Calculated properties

r2SCAN meta-GGA predicts that an Pb atom dissolved interstitially in amorphous Al<sub>2</sub>O<sub>3</sub> (average of the lowest-energy sites of the cells) (remark: not checked against measurements; a learned potential made the glass; charge or spin leaves the guest in some cells) has a trap level E<sub>t</sub> − E<sub>v</sub> (0/2+) of 2.90 eV. r²SCAN+rVV10 predicts that cubic zinc-blende Ga<sub>0.75</sub>Sc<sub>0.25</sub>N with 8.33% of the cations substituted by B (cell and ions relaxed to zero stress, single Ga<sub>32</sub>Sc<sub>12</sub>B<sub>4</sub>N<sub>48</sub> SQS cell) has an effective coordination number (ECN) of N of 3.3 and a mean bond distance of N to its bonded neighbours of 1.875 angstrom. r²SCAN-D4//ωB97X-D3(BJ) predicts that the dissociative attachment of a free electron to SiHFCl<sub>2</sub> (gas phase, products SiHFCl⁻ and Cl) (remark: not checked against measurements) has a thermodynamic threshold energy at 0 K of 2.91 eV. HSE06-D3//r²SCAN+rVV10 gives BF<sub>3</sub> adsorbed on a bare Si<sub>0.5</sub>Ge<sub>0.5</sub>(100) slab, p(2×2), dimers buckled (coverage 0.82 per nm², reacted: split into BF2 (on Ge) and F (on Si), 1 B-F bond opened) (remark: the same calculation in r2SCAN+rVV10 missed its lab check; one random arrangement of the alloy; other products may be lower) a reaction energy for chemisorption from the gas, with reaction at the surface (negative = exothermic) of -1.15 eV. ωB97M-V//ωB97X-D3(BJ) gives the gas-phase ligand exchange Ni(CH2CHCH2)Cp + Al(CH3)2Cl → NiCpCl + Al(CH2CHCH2)(CH3)2 (remark: not checked against measurements) a ΔH<sub>rxn</sub> at 298 K of 82.0 kJ/mol, a ΔG<sub>r</sub> at 1 bar and 100 °C of 76.0 kJ/mol, a ΔG<sub>r</sub> at 1 bar and 200 °C of 74.3 kJ/mol, a ΔG<sub>r</sub> at 1 bar and 300 °C of 72.7 kJ/mol and a ΔG<sub>r</sub> at 1 bar and 400 °C of 71.1 kJ/mol. r2SCAN meta-GGA gives planar-constrained hexagonal h-GaN with 4.17% of the cations replaced by Sc (cell and ions relaxed to zero stress, single Ga<sub>46</sub>Sc<sub>2</sub>N<sub>48</sub> SQS cell) a lattice parameter a of 3.320 angstrom and a lattice constant c of 4.723 angstrom. HSE06 hybrid DFT predicts that the hydrogen interstitial in gallium(III) phosphide (most favourable atomic arrangement for each defect charge) (remark: not checked against measurements) has a relaxation volume of the defect with charge -1, electron chemical potential at the VBM of 2.3 Å³, a relaxation volume for q = -1, E<sub>F</sub> at the CBM of 5.4 Å³, a biaxial strain coefficient of the formation energy ((001) plane, tensile strain positive) in charge state -1, Fermi energy at the valence-band maximum of -14 meV/%, a dE_f/dε for uniaxial stress ∥ [110] (ε > 0 in tension, q = -1, E<sub>F</sub> = E<sub>VBM</sub>, min. over orientations) of -14 meV/% and a strain coefficient of the formation energy (tension positive) for uniaxial loading along [110] with free lateral relaxation, most positive over orientations, charge -1, Fermi level at E<sub>V</sub> of 0 meV/%. HSE06-D3(BJ)//r²SCAN+rVV10 with a ωB97M-V cluster correction gives the reaction SiCl4(g) → SiCl3* + Cl* (dissociative adsorption) at two bonded surface atoms (bare Si and bare Si) on otherwise H-covered Si(110) (1.25 nm² cell) (remark: not checked against measurements) an E<sub>ads</sub> of the unreacted molecule (negative = bound) of -0.48 eV and a reaction energy from separated reactants to product of -2.37 eV. ωB97X-D3(BJ) predicts that gaseous Mo(C2H4) (name: (ethylene)molybdenum) has a Hirshfeld charge q(Mo) of 0.34 e, a Hirshfeld charge on the C2H4 ligand of -0.34 e, a net Hirshfeld spin population at the Mo site of 3.94 and a Hirshfeld spin population on the ethylene ligand of 0.06. a mean-field microkinetic model on optB88-vdW//rev-vdW-DF2 (worse than guessing on published processes) predicts that Ir growth on Ir(111) by thermal ALD with alternating pulses of Ir(acac)3 and SiH(CH<sub>3</sub>)<sub>3</sub> (doses: 10 Pa for 2 s then 100 Pa for 10 s, with 5 s purges, acac: acetylacetonate) (remark: this model missed its lab check; the model has no sink for the precursor's carbon, so any that stays limits growth; no growth of Ir, with solid C favoured; that may be false, as this functional puts deposition too far uphill) has a net Ir growth per cycle at 100 °C of 0.00 atoms/nm², a net Ir growth per cycle at 200 °C of 0.00 atoms/nm², a net Ir growth per cycle at 300 °C of 0.00 atoms/nm² and a net Ir growth per cycle at 400 °C of 0.00 atoms/nm². r²SCAN-D4/SMD//B3LYP-D4 predicts that the aqueous cleavage of the Si-H bond of Si(OSiH3)3-H (a cluster model of silicon's native oxide) by water (helped by H3PO4) (explicit solvation by 3 further H2O, 1 mol dm⁻³ etchant, by an associative mechanism) (remark: this method missed its lab check) has a Gibbs energy of activation at 25 °C taken as the largest increase from the reactants or any preceding minimum of 90.3 kJ/mol and a log10(k<sub>Eyring</sub>/s⁻¹) per bond at 25 °C with 1 mol/L etchant of -3.0. optB88-vdW//rev-vdW-DF2 predicts that Al(CH3)Cp adsorbed on Al-terminated Al3Ta(110) (remark: the same calculation in rev-vdW-DF2 missed its lab check) has an E<sub>f</sub> [reference phases: Al(s), CH<sub>4</sub>(g), H<sub>2</sub>(g)] of 5.32 eV. ωB97M-V//ωB97X-D3(BJ) gives the gas-phase silylation Cu(iPr-amd) + Si2H6 → Cu(SiH3) + SiH3N(C(CH3)(NCH(CH3)2))(CH(CH3)2) (iPr-amd: N,N'-diisopropylacetamidinate) (remark: not checked against measurements) a ΔH‡ (298 K, singlet path, vs. separated reactants) of -40.6 kJ/mol. transition-state theory on optB88-vdW//r²SCAN+rVV10 predicts that the reaction [CHO2]* + Ru(tmm)(CO)3 → [CHO2]Ru(tmm)(CO)2* + CO (Ru(tmm)(CO)3 = tricarbonyl(trimethylenemethane)ruthenium) at a full inhibitor layer of HCOOH (bound by HCOOH + OH* → CHO2* + H2O; 1.4 per nm²) on methylated amorphous SiO2 (a model of SiOCH), with 2.8 Si-CH3 and 1.4 OH per nm² (1.45 nm² cell, gas at 10 Pa) (remark: not checked against measurements; an unconfirmed saddle; one patch of a glass that a learned potential made; the slab may have a lower form; with estimated vibrations) has a log10 of the forward rate constant from the adsorbed state (s⁻¹) at 250 °C of -4.4. HSE06 ΔSCF on r²SCAN+rVV10 geometries predicts that a C atom (in C4H10O3P; bonded to 2 H, C and P) of reacted BuPO3H2 (split into C4H10O3P (on Zr) and H (on O)) on hydroxylated monoclinic ZrO2(-111), with 4.5 bridging OH per nm² (coverage 0.75 per nm²) (remark: its lab check passed, but had no case like this; other products may be lower) has a C 1s binding energy (referenced to the vacuum level of the adsorbate-free surface, calibrated to one measured line) of 289.91 eV. HISS gives an O vacancy with added N near the interface of amorphous Al2O3 on amorphous InGaZnO4 (5.1 Å into the amorphous Al2O3 from interface 2) (remark: one site in one model; the same calculation in HSE06 missed its lab check) an E(0/-1) − E<sub>V</sub>, with E<sub>V</sub> of amorphous InGaZnO<sub>4</sub> of 3.30 eV. RPBE ΔSCF on r²SCAN+rVV10 geometries gives a C atom (bonded to 2 H, O and C) of intact adsorbed EtOH on bare W(110) (coverage 0.88 per nm²) (remark: its lab check passed, but had no case like this) a C 1s core-level binding energy (CLBE, Fermi-level reference, aligned to one measured peak) of 286.73 eV. HSE06 (relaxed in HSE06) predicts that Cl on O's site in amorphous In-Zn oxide (In:Zn = 1:3) (at an O site originally bonded to Zn at 2.02 Å, In at 2.11 Å, In at 2.11 Å, In at 2.45 Å, Fermi level at the conduction band minimum, against ½Cl2 and ½O2) (remark: a learned potential made the glass; not checked against measurements; one site in one model) has a defect formation energy E^f[X^q] for q = +1 of 1.83 eV. rev-vdW-DF2 on r²SCAN+rVV10 geometries gives the reaction Si-C + H2 → Si-H + H-C of one molecule with one Si-C bond in hydrogen-free a-SiOC containing 9 at.% carbon (Si<sub>42</sub>C<sub>10</sub>O<sub>64</sub> cell) (at one 1.98 Å bond picked for a low transition state and for a low product, with the attacked Si bonded to 3 O and 1 C, and the leaving C to 4 Si at angles of 108°, 108° and 120° to the bond) (remark: barely checked against measurements; the glass is a bond-switching model; other bonds change too; probably about 0.2 eV too low, to judge by coupled cluster on molecules) an E<sub>TS</sub> (vs. free gas + empty glass) of 1.89 eV and a reaction barrier measured from the molecule's most stable state beside the bond of 2.03 eV. r²SCAN-D4//ωB97X-D3(BJ) predicts that the gas-phase dissociative electron attachment e⁻ + nBuSH → nPr⁻ + CH2SH (parent molecule: 1-butanethiol) (remark: not checked against measurements) has a thermodynamic threshold energy at 0 K of 3.31 eV. r²SCAN+rVV10 predicts that the reaction N-H* + MoCp2H2 → N-MoH2(C5H5)* + CpH (MoCp2H2 = bis(cyclopentadienyl)dihydridomolybdenum) on a-Si<sub>3</sub>N<sub>4</sub> with an areal density of 4.3 per nm² for NH<sub>2</sub> and 4.3 per nm² for NH (surface cell area 1.16 nm²) (remark: not checked against measurements; its edge-sharing tetrahedra may be unusually reactive; one patch of a glass that a learned potential made; the slab has a lower form) has a ΔE<sub>rxn</sub> (separated reactants → adsorbed products) of 0.56 eV, an overall reaction energy, separated reactants to separated products of 1.80 eV, a reaction energy between isolated reactants and isolated products, surface annealed of 1.36 eV and a ΔE<sub>des</sub> (gaseous product) of 1.24 eV. r²SCAN on r²SCAN+rVV10 geometries gives the reaction Si-O + H2O → Si-OH + H-O of one molecule with one Si-O bond in ZrSiO<sub>4</sub> in the amorphous state (mean of representative bonds, n = 3) (remark: barely checked against measurements; a learned potential made the glass; probably about 0.2 eV too low, to judge by coupled cluster on molecules; the search is unsure in glasses with a metal; at some sites the attacked bond doesn't fully break; includes the molecule's move from another atom, where it may react more easily; at some sites a higher saddle may lie on the way; at some sites the H passes by way of another atom) a reaction barrier measured from the molecule's most stable state beside the bond of 2.18 eV. HSE06 hybrid DFT predicts that tungsten replacing arsenic in arsenic(III) selenide (space group C2/m, #12) (at the 4i position with 6 Se nearest neighbours, average bond length 2.68 Å, with elemental reservoirs) (remark: a hybrid suits this metal reservoir poorly; not checked against measurements) has a defect formation energy at mid-gap of -0.17 eV, a ground-state defect charge for E<sub>F</sub> − E<sub>V</sub> = E<sub>g</sub>/2 of 1 e, a defect formation energy at the valence band maximum (q = +3) of -1.39 eV, a defect formation energy at the valence band maximum (q = +1) of -0.68 eV, a defect formation energy at the valence band maximum (q = -1) of 0.93 eV and a defect formation energy at the valence band maximum (q = -4) of 3.84 eV. r²SCAN + SOC + Boltzmann transport with a constant relaxation time gives MgZn2-type ZrRe<sub>2</sub> (relaxed using the r2SCAN functional) (remark: the same calculation in r2SCAN missed its lab check on Hall coefficients for a constant mean free path) a weak-field ordinary Hall coefficient at 295 K with the magnetic field along the a axis of -0.907 ×10⁻¹⁰ m³/C, a normal Hall coefficient at 295 K in a weak magnetic field parallel to c (negative for n-type conduction) of 1.89 ×10⁻¹⁰ m³/C and an ordinary R<sub>H</sub> at 295 K (low-field limit, directional average, negative if electron-like) of 0.027 ×10⁻¹⁰ m³/C. HSE06 hybrid DFT predicts that Mg on In's site next to a vacancy of O in bixbyite In2O3 (space group Ia-3) (in its lowest form at each charge) (remark: not checked against measurements) has a relaxation volume of the defect with charge +2, electron chemical potential at the VBM of -1.0 Å³ and a relaxation volume for q = +2, E<sub>F</sub> at the CBM of 10.9 Å³. rev-vdW-DF2 predicts that CH<sub>2</sub>CCH<sub>2</sub>(ads) → CH<sub>2</sub>C(ads) + CH<sub>2</sub>(ads) on IrSi(011) with Si termination, axes b < a < c (remark: this method missed its lab check) has an intrinsic activation energy of the surface step, from the adsorbed reactant of 1.00 eV and a TS energy vs. gas-phase reactant of -0.90 eV. r2SCAN meta-GGA predicts that the asymmetric Σ3 [1-10] tilt grain boundary with (110)/(114) boundary planes in fcc Al (remark: this method missed its lab check) has a GBE of 0.368 J/m² and an areal excess volume of 0.24 angstrom. r²SCAN+rVV10//rev-vdW-DF2 predicts that Cu(acac) adsorbed on Cu(111) (acac: acetylacetonate) (remark: the same calculation in rev-vdW-DF2 missed its lab check) has an E<sub>f</sub> (vs. Cu(s), CH<sub>4</sub>(g), H<sub>2</sub>O(g), H<sub>2</sub>(g)) of 5.73 eV. r2SCAN meta-GGA gives scandium replacing titanium in titanium mononitride (remark: not checked against measurements) a relaxation volume of 3.1 Å³, a biaxial strain coefficient of the formation energy, (001) plane, tensile strain positive of -91 meV/% and a strain derivative of the defect formation energy under uniaxial tension along [100] of -37 meV/%. RPBE//rev-vdW-DF2 gives CH<sub>2</sub>C(N)N(a) → CH<sub>2</sub>CN(a) + N(a) on NiSi(111)-Ni/Si an intrinsic activation energy of the surface step, from the adsorbed reactant of 1.30 eV. ωB97M-V//ωB97X-D3(BJ) gives gaseous IrOF4 (name: tetrafluorooxoiridium) (remark: not checked against measurements) an adiabatic ionisation energy of 11.59 eV, an adiabatic electron affinity (EA_a) of 4.64 eV and an E(neutral) − E(anion) at the anion's equilibrium geometry of 5.19 eV. CCSD(T)//ωB97X-D3(BJ) predicts that the gas-phase ion-pair formation e⁻ + TeMe(SH) → TeMe⁺ + SH⁻ + e⁻ (remark: not checked against measurements) has a thermodynamic threshold energy at 0 K of 8.25 eV.